First-principles data

## CrIr5Mo2 (#38), neutral C at an interstitial site, 32-atom cell
r²SCAN+rVV10 results
D(E) averaged from about 0.4 eV below to about 0.4 eV above EF: 0.636 states/eV per atom

## MoO6Sn2 (#136)
DFT-LDA results
D(E) averaged from about 0.4 eV below to about 0.4 eV above EF: 0.392 states/eV per atom
spin polarization near EF: 25.08 %
highest spin moment of any atom: 0.852 μ_B